Calculated properties

tetragonal MgCdS$_{2}$ (100) (P$\bar{4}$m2), 6.1-Å-thick slab | HSE06 | electron affinity χ: 3.33 eV
trigonal CsHgTlCl$_{6}$ (11$\bar{2}$0) (P312), 13.7-Å-thick slab | r²SCAN+rVV10 | electron affinity χ: 4.87 eV
tetragonal sodium chromate (100) (I$\bar{4}$2m), 11.0-Å-thick slab | r2SCAN | electron affinity χ: 3.83 eV
monoclinic Ge$_{4}$C (110) (C2/m), 14.4-Å-thick slab | AM05 | electron affinity χ: 4.20 eV
germanium monoxide, S$_{\mathrm{O}}$ defect in a sheet, 1 of 16 replaced | PBEsol (remark: doubtful) | electron affinity χ: 3.08 eV
In$_{2}$Po$_{5}$, freestanding sheet | HISS | electron affinity χ: 3.55 eV
SrHN (I4mm), (110) surface, 13.2 Å film | r²SCAN+SOC | electron affinity χ: 0.99 eV
arsenic trioxide, Ge$_{\mathrm{As}}$ defect (site 2 of 2) in a sheet, 1 of 8 replaced | HISS (remark: doubtful) | electron affinity χ: 4.09 eV
ScSe$_{2}$, Zr$_{\mathrm{Sc}}$ defect in a sheet, 1 of 12 replaced | PBEsol | electron affinity χ: 5.01 eV
monoclinic Bi$_{3}$InSb$_{2}$Te$_{9}$ (Cm), freestanding sheet, 2 layers thick | LDA (remark: doubtful) | electron affinity χ: 4.84 eV
hexagonal Gd2O3 (P-3m1), (11-20) surface, 5.6 Å film | HISS | electron affinity χ: 1.22 eV [measured: Gd2O3 (Ia-3): electron affinity 2.5 eV]
H3OBr (R3m), sheet, 1 layer | LDA (remark: doubtful) | electron affinity χ: 2.72 eV
cubic Cs$_{2}$RbFeF$_{6}$ (110) (Fm$\bar{3}$m), 13.0-Å-thick slab | PBEsol | electron affinity χ: 3.77 eV
monoclinic Pb$_{2}$HgO$_{2}$Cl$_{2}$ (010) (C2/m), 3.9-Å-thick slab | HSE06 | electron affinity χ: 2.70 eV
monoclinic Cs$_{2}$GeSeTe (010) (P2$_{1}$/m), 4.4-Å-thick slab | r2SCAN | electron affinity χ: 1.65 eV
orthorhombic CsNa$_{2}$F$_{3}$ (010) (Immm), 11.4-Å-thick slab | HSE12s | electron affinity χ: 0.81 eV